compound & symmetry & theory & specific heat capacity at constant volume cV (T = 298 K) [J/g·K] \\
\hline
MgScInS4 & Imma & r2SCAN & 0.504 \\